Simulation summary

| Formula | Space group | Case | Functional | Remark | Formation energy [eV] |
|---|---|---|---|---|---|
| Ag2InGaSe4 | I-4 | neutral In-on-Ag antisite (site 2 of 2), 32-atom cell, from the pure elements | PET-OMat-S+D3(BJ) (machine-learned potential) | - | 0.5 |
| Ge5Si | Cm | neutral vacancy on the silicon sublattice (V_Si), Ge-rich environment, 30 atoms per supercell | DFT-LDA | doubtful: it includes the strain energy of another functional's geometry | 3.4 |
| Ti2CN | R-3m | neutral vacancy on the carbon sublattice (V_C), supercell size: 28 atoms, reference: pure elements | vdW-DF2 | doubtful: it includes the strain energy of another functional's geometry | 1.1 |
| cubic perovskite cesium cadmium fluoride | - | neutral vacancy on the cadmium sublattice (V_Cd), supercell size: 40 atoms, reference: pure elements | GGA-PBE | - | 6.6 |
| ordered Sn0.125Si0.375Ge0.5 | I-42m | neutral interstitial tin (Sn_i), supercell size: 32 atoms, reference: pure elements | GGA-PBE | doubtful: it includes the strain energy of another functional's geometry | 4.4 |
| ordered Hf0.5Zr0.5SiO4 | I-4m2 | neutral vacancy on the silicon sublattice (V_Si) (site 2 of 2), supercell size: 36 atoms, reference: pure elements | MACE-MPA-0 (machine-learned potential) | - | 14.4 |
| ordered Cd0.75Zn0.25S0.5Se0.5 | P1 | neutral vacancy on the cadmium sublattice (V_Cd) (next to 2 S and 2 Se), supercell size: 32 atoms, reference: pure elements | GGA-PBE | - | 3.5 |
| ordered HfSnS1.5Se2.5 | Pm | neutral vacancy on the sulfur sublattice (V_S) (site 3 of 3), supercell size: 24 atoms, reference: pure elements | r2SCAN+D3(BJ) | doubtful | 2.0 |
| HfSnGe2O8 | I-4 | neutral tin-on-germanium antisite defect (Sn_Ge) (site 1 of 2), supercell size: 24 atoms, reference: pure elements | MACE-MPA-0 (machine-learned potential) | - | 0.6 |
| Ta2NbC3 | P-3m1 | neutral vacancy on the carbon sublattice (V_C) (next to 6 Ta), supercell size: 24 atoms, reference: pure elements | GGA-PBEsol | - | 0.7 |
| ordered Cd0.5Zn0.5S0.5Se0.5 | P3m1 | neutral interstitial cadmium (Cd_i), +1% biaxial epitaxial strain on (0001) (ordered-phase indexing), 36-atom simulation cell, elemental phases as reference | PBE+D3 | doubtful: it includes the strain energy of another functional's geometry | 2.2 |
| WN | P63/mmc | neutral W vacancy (site 1 of 2), 32-atom cell, W-rich | GGA-PBEsol | - | -0.2 |
| Ba2Mg | I4/mcm | neutral vacancy on the magnesium sublattice (V_Mg), Ba-rich environment, 24 atoms per supercell | GGA-PBEsol | - | 0.4 |
| alpha-PbO2-type zinc difluoride | - | neutral vacancy on the fluorine sublattice (V_F), F-rich environment, 24 atoms per supercell | GGA-PBEsol | - | 5.2 |
| TaWSSe3 | P3m1 | neutral vacancy on the tantalum sublattice (V_Ta), supercell size: 24 atoms, reference: pure elements | PET-OMAD-S (machine-learned potential) | doubtful: it includes the strain energy of another functional's geometry | 4.2 |
| TiPtSi | Pnma | neutral vacancy on the titanium sublattice (V_Ti), supercell size: 24 atoms, reference: pure elements | r²SCAN | - | 3.1 |
| ordered Ga0.6Al0.4P0.8As0.2 | Cm | neutral gallium-on-phosphorus antisite defect (Ga_P) (site 3 of 4), supercell size: 30 atoms, reference: pure elements | PET-OMat-S (machine-learned potential) | - | 3.1 |
| ordered Hf0.75Zr0.25O2 | Amm2 | neutral interstitial hafnium (Hf_i), supercell size: 24 atoms, reference: pure elements | SevenNet-l3i5 (machine-learned potential) | - | 4.9 |
| diamond-cubic germanium | Fd-3m | neutral hydrogen at an interstitial site (H_i), supercell size: 54 atoms, reference: pure elements | SCAN | doubtful: it includes the strain energy of another functional's geometry | 1.5 |
| TiWTa4Al18 | Cmmm | neutral vacancy on the aluminum sublattice (V_Al) (next to 8 Al, 2 Ta, 1 Ti and 1 W), supercell size: 48 atoms, reference: pure elements | GGA-PBEsol | - | 2.3 |
| KRbSn2O3 | R-3m | neutral vacancy on the potassium sublattice (V_K), supercell size: 28 atoms, reference: pure elements | PET-OMat-S (machine-learned potential) | - | 1.9 |
| GaAl5As6 | Pmm2 | neutral vacancy on the aluminum sublattice (V_Al) (site 2 of 3), supercell size: 24 atoms, reference: pure elements | GGA-PBEsol | - | 3.8 |
| ScAl3N4 | Pmm2 | neutral Sc vacancy, 32-atom cell, from the pure elements | r²SCAN | doubtful: it includes the strain energy of another functional's geometry | 8.8 |
| NbWSSe3 | P3m1 | neutral W interstitial, 24-atom cell, from the pure elements | optB86b-vdW | doubtful: it includes the strain energy of another functional's geometry | 2.1 |